Simulation summary

1. glassy GaF$_{3}$, reaction Ga(PMe3)* + PMe3(g) → Ga(PMe3)2* at a top Ga atom (originally bonded to 5 F), 1.39 nm² supercell: rev-vdW-DF2//r2SCAN+rVV10 (remark: not checked against measurements; a state may be metastable; one site of one small amorphous model) reaction energy ΔE for taking up the ligand -1.63 eV